DFT results

PBE+D3(BJ) run on W2MoS5Se in Cm, no. 8 finished: computed direct band gap = 1.455 eV
HSE06@PBE run on rock-salt MgSe, (110)-oriented surface, t_film = 3.9 Å finished: computed direct band gap = 2.607 eV [observed: bulk MgSe (zincblende, F-43m): band gap = 4.0 eV]
PBE0@PBE run on SnZnSi2O6 in C2/c, no. 15, (001)-oriented surface, t_film = 5.1 Å finished: computed direct band gap = 6.005 eV
PBE run on Si3C2Ge in Imm2, (100) surface, 6.2 Å film finished: computed direct band gap = 0.601 eV